{"compound": "Be2CdS2Se", "space_group": "Cmc21", "method": "r2SCAN", "static dielectric constant ε0": 9.2}
{"compound": "KLiGeF6", "space_group": "P312", "method": "r2SCAN", "static dielectric constant ε0": 4.7}
{"compound": "Mg3ZnSTe3", "space_group": "R3m", "method": "r2SCAN+D3(BJ)-ATM", "static dielectric constant ε0": 7.9}
{"compound": "Rb3CO3F", "space_group": "P6_3/m", "method": "PBEsol", "static dielectric constant ε0": 10.0}
{"compound": "CsScBiH", "space_group": "P3m1", "method": "r2SCAN", "static dielectric constant ε0": 9.5}
{"compound": "KC2O2", "space_group": "C2/m", "system": "on the lattice of RbC2O2", "method": "r2SCAN", "remark": "doubtful: it relaxed to a cell whose proportions differ from the given one's by over 8%", "static dielectric constant ε0": 7.7}
{"compound": "RaInO6I", "space_group": "P312", "system": "in the unit cell of RaAlO6I", "method": "PBEsol", "static dielectric constant ε0": 11.3}
{"compound": "LaTe2", "space_group": "C2/m", "system": "uniaxial strain ∥ [100]: +1.5%, transverse dimensions constant", "method": "r2SCAN", "remark": "doubtful", "static dielectric constant ε0": 22.7}